DFT results

the reaction Ta(CH3NCH2)(N(CH3)2)4* → Ta(N(CH3)2)4* + CH3NCH2* on N-terminated ε-TaN(10-11) was studied in rev-vdW-DF2, where its tantalum-nitrogen distance in the activated complex (bond being broken) equals 3.26 angstrom, its ν_imag of the transition state (magnitude, slab frozen) equals 38 cm-1, its q_ads(TS), net Bader charge equals -0.53 e and its ΔE_ZPE‡ for the forward reaction equals -0.03 eV.